First-principles data

formula; space group; case; functional; result
Rh3Ag; Cmmm; -; RPA@r²SCAN; E_form 0.21 eV/atom
Hf2Pt3; I4/mmm; -; GGA-PBEsol; "a 3.446 Å; c-axis length 14.56 Å; ρ 18.10 g/cc; avg. NN distance rNN 2.755 Å"
KTlSeS; Ima2; +2.25% uniaxial strain along [010]; r²SCAN; static dielectric constant ε0 11.5
Ba₄H₄At₃Cl; No. 107; -; r²SCAN; static dielectric constant ε0 9.8